Formula; Symmetry; Case; Theory; Remark; Result
HCl-mediated Al–N bond scission in the AlN model cluster AlCl2(H2O)-NH2 in water; -; 3 further explicit waters, etchant at 1 mol/L, its parts already together, a path on which the metal first binds the new group; PBE0-D3(BJ)/SMD//B3LYP-D4; "this method missed its lab check; includes the metal's uptake of water; the metal may hold too few waters"; "complexation free energy at 25 °C (reactant complex minus separated reactants) -36.7 kJ mol⁻¹; G_rel of the 1st TS (forming Al–Cl bond, 25 °C, zero at separated reactants) 7.3 kJ mol⁻¹; free energy at 25 °C of the intermediate with the bond unbroken and a new non-aqua ligand on the metal centre, relative to the isolated reactants -10.7 kJ mol⁻¹; ΔG_TS2 (Al-N breaking + H transfer, T = 25 °C, relative to the free reactants) 47.7 kJ mol⁻¹; product-complex free energy at 25 °C, referenced to the free reactants -22.9 kJ mol⁻¹"
slab of Si(110) whose top-layer atoms are each capped with one H; -; etch step (*Si)(*SiH)2SiH → the surface without it + SiH2(g) (SiH2 leaving, with its neighbour's H), 1.25 nm² cell; RPBE//r2SCAN+rVV10; "r2SCAN+rVV10 missed its lab check on barriers; a spin crossing wasn't calculated; a structure isn't fully relaxed; for the first to leave a perfect terrace; the products lie above the transition state; the saddle covers only part of the step"; reaction barrier 2.84 eV
gallium zinc oxide (amorphous, 2 Ga per 1 Zn); -; "O atom (bonded to 2 Ga and 1 Zn; 3.72 Å from the defect) at interstitial H (charge -1; as a hydroxyl; nearest metals Ga at 2.4 Å, Ga at 2.4 Å, Ga at 2.6 Å, Ga at 2.9 Å and Ga at 3.0 Å)"; HSE06 on r2SCAN geometries; "such values missed their lab check; a learned potential made the glass; metals trap two of the electrons; includes a lasting rearrangement of the glass"; nuclear quadrupole coupling constant C_Q of ¹⁷O 5.96 MHz
ligand exchange between ReCl5 and SiH3N(CH3)2 to give Re(N(CH3)2)Cl4 and SiH3Cl in the gas phase; -; -; r2SCAN-D4//ωB97X-D3(BJ); "not checked against measurements; strong spin-orbit coupling is left out"; transition-state enthalpy relative to the separated reactants at 298 K for the triplet pathway -10.2 kJ mol⁻¹
InP (indium phosphide); -; Ta replacing In (Ta_In), in its lowest form at each charge; DFT-r2SCAN; -; "lowest principal value of the elastic dipole tensor for q = +1, EF = E_VBM (positive = expansive) -2.1 eV; middle eigenvalue of the elastic dipole tensor, charge state +1, EF at the valence band maximum (positive for lattice expansion) -0.9 eV; most positive principal value of the elastic dipole tensor for charge state +1, Fermi level pinned at the VBM (positive for an expansive defect) -0.9 eV"
bulk NiF2; P42/mnm; etch reaction NiF2(s) + 2 C2H6(g) → Ni(C2H5)2(g) + 2 HF(g); ωB97M-V//r2SCAN+rVV10; only r2SCAN+rVV10 has a lab check's verdict; overall ΔE per removed atom 5.79 eV
amorphous HfO2 on amorphous In3GaZn2O8; -; "O atom (bonded to 3 In at 2.16 to 2.39 Å and 1 Hf at 2.19 Å; 4.6 Å from the defect's centre; 1.1 Å into the amorphous In3GaZn2O8 from the interface) at an O vacancy (charge 0; 0.5 Å into the amorphous In3GaZn2O8 from the interface) in a stack"; PBEsol ΔSCF on HSE06 geometries; "atoms' shifts narrowly missed their lab check; one small model of the interface"; "ΔBE(O 1s) vs. the interior mean of defect-free amorphous In3GaZn2O8 0.09 eV; O 1s ΔBE (initial-state part, ref. mean BE inside a-In3GaZn2O8 without the defect) 0.28 eV; final-state contribution to the O 1s core-level shift relative to the mean line inside defect-free amorphous In3GaZn2O8 -0.19 eV"
amorphous SnO2 network; -; reaction Sn-O + CH3OH → Sn-OCH3 + H-O of one molecule with one Sn-O bond, lowest found in a search over such bonds; r2SCAN on r2SCAN+rVV10 geometries; "barely checked against measurements; a learned potential made the glass; probably about 0.2 eV too low, to judge by coupled cluster on molecules; the search is unsure in glasses with a metal; the molecule may have easier ways to react; the attacked bond doesn't fully break"; saddle-point energy (isolated molecule + pristine glass taken as zero) 1.66 eV
indium zinc oxide (amorphous, 1 In per 3 Zn); -; "O atom (bonded to 2 In and 2 Zn; 2.65 Å from the defect) at an O vacancy with one H 2.1 Å away (charge -1; as H on metal; the missing O was bonded to 2 In and 2 Zn; the metals nearest to the vacant site are Zn at 1.7 Å, In at 2.0 Å, Zn at 2.3 Å, In at 2.6 Å and Zn at 2.6 Å)"; HSE06 on r2SCAN geometries; "such values missed their lab check; a learned potential made the glass; it may ionize in a larger cell; metals trap two of the electrons, and in HSE06 such forms are almost never as stable as charge +1"; nuclear quadrupole coupling constant C_Q of ¹⁷O -3.00 MHz
N-Si2 dangling bond near the polar Al0.25Ga0.75N/Si3N4 interfaces; -; 2.7 Å into the amorphous Si3N4 from interface 1, the metal face, (0001), of Al0.25Ga0.75N against Si3N4, total charge +1, reaction: among the atoms of N-H + H on an anion, a step that breaks Al-H, N-H and N-H and forms H-H and N-H; DFT-r2SCAN; "one path at one site in one model; a more direct path may be much lower; not checked against measurements"; saddle-point energy referenced to the lone neutral dangling bond, a free H2 molecule and a hole at the Al0.25Ga0.75N VBM -1.20 eV
amorphous Zn2SiO4 network; -; reaction Si-O + NH3 → Si-NH2 + H-O of one molecule with one Si-O bond, at one 1.63 Å bond picked as typical, with the attacked Si bonded to 4 O, and the leaving O to 1 Si and 2 Zn at angles of 124° and 129° to the bond; r2SCAN on r2SCAN+rVV10 geometries; "the same calculation in r2SCAN+rVV10 missed its lab check on reaction energies; a learned potential made the glass; other bonds change too; the search is unsure in glasses with a metal; the attacked bond doesn't fully break; counted from a lower form of the glass"; E(product) − E(empty glass) − E(free molecule) 1.72 eV
4H-SiC; P63mc; Zr on C's site, 4H polytype, quasi-cubic (k) C site, charge +2, Zr relaxed off the site; r2SCAN + T-matrix; "not checked against measurements; the defect's scattering is probably a little low; a charged defect's resonance can depend on the cell's size"; f_res,min from the phonon scattering phase shifts, sharp or broad resonance 2.8 THz
Zr substituting for Ni at the Σ9 (221)[1-10] symmetric tilt grain boundary in CsCl-type NiAl; -; one Zr atom per 0.25 nm² of boundary, pulled along its normal at 0 K with the lateral lattice held, 56-site bicrystal 4.0 Å across at its narrowest with boundaries 14 Å apart, strain counted from the clean bicrystal's length, tension positive; DFT-PBEsol; "a lower structure of the boundary may exist; not fully relaxed; a rearranged structure's, as it has already given way in part"; σnn(ε = 30%) 11.9 GPa
reaction SiH3N(CH3)2* → N(CH3)2* + SiH3* on Si-terminated CoSi2(111) precovered with 3.4 (EtCp) per nm²; -; 1.49 nm² cell; harmonic transition-state theory on optB88-vdW//rev-vdW-DF2; "the same calculation in rev-vdW-DF2 missed its lab check on clean surfaces' barriers; the layer has a lower arrangement that the search missed; may be too fast, as any rise to the separated fragments isn't counted"; "log10(k1/s⁻¹), forward step, T = 200 °C -5.5; log10(k1/s⁻¹), forward step, T = 300 °C -2.9; log10(k1/s⁻¹), forward step, T = 400 °C -1.0; log10 γ (reaction probability per gas-phase collision with the surface, no blocking by the layer, 300 °C) -14.5"
indium zinc oxide (amorphous, 5 In per 1 Zn); -; "O atom (bonded to 4 In; 3.12 Å from the defect) at an O vacancy (charge 0; the missing O was bonded to 1 In and 2 Zn; nearest metals Zn at 1.6 Å, Zn at 1.6 Å, In at 1.8 Å, In at 3.1 Å and In at 3.6 Å)"; LAK on r2SCAN geometries; "such values missed their lab check; a learned potential made the glass; the sign means little, as η is near 1"; nuclear quadrupole coupling constant C_Q of ¹⁷O 1.45 MHz
Cu (copper); Fm-3m, no. 225; Ta–Ta solute pair (both atoms on Cu lattice sites), 108-site supercell, 4.42 Å apart, on lattice sites 4.37 Å apart, sharing 2 host neighbours; DFT-r2SCAN; -; "change in total relaxation volume on association of the two defects 0.0 Å³; largest shift in position of any host atom 0.07 angstrom; Ta Bader charge 1.16 e; shortest Ta-Cu interatomic distance 2.58 angstrom; displacement of Ta from the ideal lattice site 0.02 angstrom"